Mn2FeNi (space group P4mm)
functional: r2SCAN
EFG Vzz (Fe): 0.41 ×10²¹ V/m²
η of the EFG at Fe: 0.00
EFG Vzz (Ni): -3.19 ×10²¹ V/m²
η of the EFG at Ni: 0.00
size of the Ni NMR quadrupolar coupling CQ: 12.5 MHz
highest Ni NQR frequency: 6.25 MHz

Tl2ZnI4 (space group P21, no. 4)
functional: r2SCAN+rVV10
EFG Vzz (Zn): 0.66 ×10²¹ V/m²
η of the EFG at Zn: 0.57
size of the Zn NMR quadrupolar coupling CQ: 1.96 MHz
highest Zn NQR frequency: 0.557 MHz

Sr5In2 (space group Ibam, no. 72)
functional: r2SCAN
EFG Vzz (In): 0.61 ×10²¹ V/m²
η of the EFG at In: 0.63
size of the In NMR quadrupolar coupling CQ: 11.3 MHz
highest In NQR frequency: 1.82 MHz

YAu3Ga (space group Pnma, no. 62)
functional: r2SCAN
EFG Vzz (Y): -6.96 ×10²¹ V/m²
η of the EFG at Y: 0.68
EFG Vzz (Ga): 5.94 ×10²¹ V/m²
η of the EFG at Ga: 0.94
size of the Ga NMR quadrupolar coupling CQ: 24.6 MHz
highest Ga NQR frequency: 14.0 MHz